Computed values

GaCsS2-mC16, neutral Ga vacancy (V_Ga), 32-atom supercell
functional: DFT (PBE)
largest single-site spin moment (m_max): 0.228 μ_B

hexagonal ZrN (P6_3/mmc, no. 194)
functional: DFT (PBEsol)
N(E) within ~0.4 eV of EF: 0.272 states/eV per atom

rhombohedral InBiSe3 (R3m, no. 160), two-dimensional crystal, 1 layer thick
functional: PBE+D3(BJ)
calculated min. direct gap: 1.506 eV

tetragonal NbP (I4_1md, no. 109)
functional: DFT-LDA
remark: doubtful: it includes the strain energy of another functional's geometry
heat of formation: -1.09 eV atom⁻¹

monoclinic MoW3S4Se4 (Pm, no. 6)
functional: DFT-LDA
calculated largest energy gap near the Fermi level: 0.697 eV
calculated HOMO-LUMO energy gap ΔEHL: 0.697 eV

rhombohedral Pt2PBr (R3m, no. 160), two-dimensional crystal, 2 layers thick
functional: PBE+D3(BJ)
remark: doubtful
conduction band minimum below the vacuum level: 5.37 eV

C, substitutional Si (Si_C) in a sheet, substituted fraction x = 1/32
functional: HSE06 hybrid DFT
calculated HOMO-LUMO energy gap ΔEHL: 0.171 eV

Mg4Si3GeN8 (P1)
functional: DFT (PBE)
electron band mass: 0.32 m₀

ZnBi2Te4 (R-3m), sheet, 2 layers
functional: rev-vdW-DF2
hole effective mass (harmonic mean over directions): 0.280 m₀

CuPt-ordered InAlP2 (R3m), (11-20) surface, 10.1 Å film
functional: DFT (PBE)
calculated min. direct gap: 1.448 eV
observed: Al0.5In0.5P (alloy, F-43m): smallest direct gap 2.61 eV (film, 6e+17 carriers per cm³, p-type cladding layer in laser structure, photoreflectance)

simple cubic Ge, neutral N interstitial (N_i), 32-atom supercell, elemental reference states
functional: MACE-MPA-0 (machine-learned potential)
defect formation enthalpy ΔHf: 2.70 eV

orthorhombic CoMn2O3 (Immm, no. 71), (001) surface plane, 4.5-Å-thick slab
functional: DFT (PBEsol)
remark: doubtful
net magnetization: 2.11 μB per atom

HfTe2, neutral Hf vacancy (V_Hf) in a sheet, Te-rich case, periodic cell with 36 atoms
functional: DFT-LDA
remark: doubtful: it includes the strain energy of another functional's geometry
defect formation enthalpy ΔHf: 2.29 eV

GaB5As6 (Cm), neutral Ga-on-B antisite (site 4 of 5), 36-atom cell, from the pure elements
functional: MACE-MPA-0 (machine-learned potential)
defect formation enthalpy ΔHf: 0.84 eV

SnSi2 (Imm2), (010) surface, 18.6 Å film, hydrogen-capped
functional: DFT (PBE)
VBM depth below vacuum: 4.45 eV

trigonal Al2PSb (P3m1, no. 156), (11-20) surface plane, 6.1-Å-thick slab
functional: DFT (PBEsol)
VBM depth below vacuum: 5.12 eV

ZnS, (10-10) film, about 10 Å thick
functional: r2SCAN meta-GGA
VBM depth below vacuum: 6.19 eV

NbMoN2 (P3m1), neutral Mo vacancy (site 2 of 2), 32-atom cell
functional: DFT (PBE)
mean radial shift ⟨Δr⟩ of the defect's first neighbours (negative if inward): 0.029 angstrom
largest displacement magnitude among host-lattice atoms: 0.127 angstrom

rhombohedral In2Cs2Br3F3 (R3m, no. 160)
functional: DFT-LDA
heat of formation: -2.06 eV atom⁻¹

rhombohedral Al2TeSe (R3m, no. 160), neutral Se vacancy (V_Se), 28-atom supercell, elemental reference states
functional: r2SCAN+D3(BJ)
remark: doubtful: it includes the strain energy of another functional's geometry
defect formation enthalpy ΔHf: 4.14 eV

Sr2ZnWO6 (P21/c), (010) surface, 8.5 Å film
functional: DFT (PBE)
conduction band minimum below the vacuum level: 3.49 eV

WSeTe (P63mc), sheet, 2 layers
functional: rVV10
energy of cleavage: 0.52 J/m^2

Bi2In2As3Br3 (Cm)
functional: PBE+D3(BJ)
remark: doubtful: the gap is so narrow that the bands may be crossed or inverted
calculated VBM–CBM gap: 0.09 eV

monoclinic Sn4Se3S5 (Cm, no. 8), two-dimensional crystal, 2 layers thick
functional: HSE06@PBE
remark: doubtful
conduction band minimum below the vacuum level: 5.17 eV

monoclinic Al2GaPAs2 (Cm, no. 8), neutral Al vacancy (V_Al) (next to 2 As and 2 P), 36-atom supercell
functional: r2SCAN meta-GGA
remark: doubtful: the moment doesn't fit the electron count, so bands are partly filled on this k-mesh
total magnetization of the cell: 1.556 μ_B
largest single-site spin moment (m_max): 0.247 μ_B

hexagonal AlNbTiC (P-6m2, no. 187)
functional: rev-vdW-DF2
N(E) within ~0.4 eV of EF: 0.345 states/eV per atom

In6Al2As5PSb2 (Imm2)
functional: PET-MAD-S 1.6 (machine-learned potential)
heat of formation: -0.36 eV atom⁻¹

anatase IrO2 (I41/amd), (110) surface, 8.2 Å film
functional: r2SCAN meta-GGA
specific surface energy: 1.82 J/m^2

Mg3CdZn2O6 (P3m1), N substituting for O (site 2 of 6), 16.7% N
functional: DFT (PBE)
remark: doubtful: the moment doesn't fit the electron count, so bands are partly filled on this k-mesh
total magnetization of the cell: 0.780 μ_B
largest single-site spin moment (m_max): 0.454 μ_B

triclinic GaIn2Se3 (P1, no. 1), two-dimensional crystal, 2 layers thick
functional: DFT-LDA
energy of cleavage: 0.23 J/m^2

orthorhombic LiAgS (Cmcm, no. 63), (100) surface plane, 6.8-Å-thick slab
functional: PBE0@PBE
VBM depth below vacuum: 6.08 eV

CdMg3Sn4O8, two-dimensional crystal
functional: MACE-MPA-0+D3(BJ) (machine-learned potential)
heat of formation: -1.62 eV atom⁻¹